First-principles data

## Sn6Pb6S8Te3Se (space group Cm, no. 8)
HISS+SOC results
remark: doubtful: it includes the strain energy of another functional's geometry
energy of mixing from Pb3Sn3S4Se2 and Pb3Sn3S4Te2 in the P3m1 structure: 2.808 meV/atom